First-principles data

* orthorhombic ordered Hf1.5Zr0.5O (Imma): r2SCAN mean distance from Hf to its 3 nearest neighbours 2.246 Å